Simulation summary

Nb2Mn3Te [C2], double counting: fixed, bands: r2scan, kelvin: 600
functional: r2SCAN+DMFT at 600 K with a fixed double counting, paramagnetic
PM-state E_gap (DMFT): 0.0 eV
largest long-lived local moment of the paramagnet along a single axis from dynamical mean-field theory: 1.80 Bohr magnetons
largest DMFT instantaneous on-site magnetic moment (z component): 2.60 Bohr magnetons

CuIr2O6 [C2/m]
functional: r2SCAN+U+rVV10
largest atomic magnetic moment: 0.68 Bohr magnetons
J_s: 0.00 T
magnetic energy difference ΔE = E_other − E_FM (lowest-energy other order): -29 meV per magnetic atom